DFT results

Within ωB97M-V//r2SCAN+rVV10, the reaction O-H* + HfI4 → O-HfI3* + HI at a full inhibitor layer of acetic acid (bound by AcOH + OH* → C2H3O2* + H2O; 3.4 per nm²), less one molecule per cell, on amorphous SiO2 surface with an OH density of 4.1 nm⁻² (cell footprint 1.45 nm²) (remark: not checked against measurements; an unconfirmed saddle; one patch of a glass that a learned potential made; the slab has a lower form) is found to have an E_TS − E(separated reactants) of -0.83 eV, a transition-state energy relative to the adsorbed state of 0.76 eV and a TS energy on the inhibited surface relative to that on the uninhibited surface, each at its best site of 0.00 eV. C_{Si} in silicon was studied in DD-RSH-CAM, where its stable dopant charge state q (the only one) equals 0.00 e. Within r2SCAN ΔSCF on r2SCAN+rVV10 geometries, a surface Ni atom (bonded to 6 Al and 4 Ni, and to Cl of the adsorbate; 0.2 Å below the adsorbate-free surface's top heavy atom; one of 2 alike) beside reacted Si2Cl6 (split into Cl5Si2 (on Ni) and Cl (on Al and Ni)) on pristine NiAl (110) facet (θ = 1.08 nm⁻²) (remark: its lab check passed, but had no case like this; other products may be lower) is found to have a Ni 2p3/2 binding energy (referenced to the Fermi level, calibrated to one measured line) of 852.48 eV, a Ni 2p3/2 binding energy shift relative to the substrate peak of -0.40 eV, a Ni 2p3/2 CLS in the initial-state approximation, relative to the substrate peak of -0.35 eV and a relaxation contribution to the Ni 2p3/2 chemical shift with respect to the substrate peak of -0.05 eV. Within PW6B95-D3(BJ)//ωB97X-D3(BJ), MoO2I2 + SiH4 → MoO2(SiH3)I + HI (silylation, gas phase) (remark: not checked against measurements) is found to have a ΔH‡(298 K) relative to separated reactants on the singlet surface of 150.7 kJ mol⁻¹. B_{N} in aluminum nitride (defect charge +4, off-center B resembling an interstitial next to a vacancy, scattering by free carriers excluded, 1e20 defects per cm³, mean over crystal directions) was studied in r2SCAN + T-matrix and Boltzmann transport (remark: this method missed its lab check on dopants that give free carriers; the defect's scattering is probably a little low), where its phonon thermal conductivity at room temperature with defect-induced force-constant changes but no mass difference equals 110 W/m·K. Within ωB97M-V/C-PCM//B3LYP-D4, aqueous Ge-O scission with HF as the etching species (Ge(OH)3-OSiH3 cluster for SiGe oxide) (3 additional explicit water molecules, 1 M etchant, associative mechanism) (remark: this method missed its lab check) is found to have a Gibbs energy of activation at 25 °C taken as the largest increase from the reactants or any preceding minimum of 38.4 kJ mol⁻¹ and a decadic logarithm of the Eyring–Polanyi rate per bond in s⁻¹ at 25 °C with etchant at 1 mol dm⁻³ of 6.1. Within r2SCAN ΔSCF, an In atom (neighbours O at 2.10, 2.10, 2.12, 2.15, 2.27 and 2.56 Å; nearest metal Ga at 3.29 Å) in a-In-Ga-O (cation ratio In:Ga = 2:1) (quenched structure 2, no defects) (remark: not checked against measurements; a learned potential made the glass) is found to have a ΔBE(In 3d) relative to the In mean in the defect-free film of -0.10 eV. Within r2SCAN+rVV10, a wurtzite-phase AlN (0001) layer between two grounded N-terminated NbN (111) contacts (8 cation layers, rock-salt NbN strained to match the film, abrupt interfaces, single domain, layers numbered along the polarization direction) (remark: not checked against measurements; an electrode reconstructed) is found to have a mean QTAIM charge of the cations in cation plane 7 of 2.40 e and a mean QTAIM charge of the cations in cation plane 8 of 2.40 e. H-doped SnO2 (P42/mnm, 2.08% of O sites substituted, 1.1×10²¹ cm⁻³) (neutral dopants arranged periodically, fixed undoped r2SCAN cell, without spin-orbit interaction) was studied in r²SCAN (remark: not checked against measurements), where its ΔE_VBM (doped minus undoped, host cores aligned) equals -0.052 eV, its fraction of spectral weight preserved at the valence band edge equals 95 %, its projection of the VBM state onto H equals 0.0 %, its E_C(doped) − E_C(undoped) with the host cores aligned equals 0.219 eV, its unfolded spectral weight of the conduction band minimum equals 93 % and its proportion of the CBM wavefunction residing on H equals 2.3 %. The reaction O-H* + SiH2Cl2 → O-SiH2Cl* + HCl on amorphous Al2O3 surface with an OH density of 7.2 nm⁻² (cell footprint 1.11 nm²) was studied in HSE06-D3(BJ)//r2SCAN+rVV10 (remark: r2SCAN+rVV10 missed its lab check on barriers; includes a surface proton's move; one patch of a glass that a learned potential made; other bonds change too; the saddle covers only part of the step; the slab has a lower form), where its transition-state energy relative to the adsorbed state equals 0.20 eV. Mo interstitial in a-Ta4N5 (seeded in the largest open-volume sites and relaxed, site-averaged) was studied in r²SCAN (remark: not checked against measurements; a learned potential made the glass; the glass settled further at some sites), where its formation energy in the Mo-rich limit (bulk Mo reference) equals 1.14 eV. Within harmonic transition-state theory on optB88-vdW//rev-vdW-DF2, HN(CH3)2* → CH3NHCH2* + H* on Co(0001) (remark: the same calculation in rev-vdW-DF2 missed its lab check on barriers) is found to have a log10 of the forward rate constant in s⁻¹ at 200 °C of 3.9, a log10 of the forward rate constant in s⁻¹ at 300 °C of 5.4, a log10 of the forward rate constant in s⁻¹ at 400 °C of 6.4, a log10 of the reverse rate coefficient in s⁻¹ per surface site at 300 °C, for unit coverages of the reacting species of 5.3 and a log10 of the reactive sticking coefficient at 300 °C of -2.2.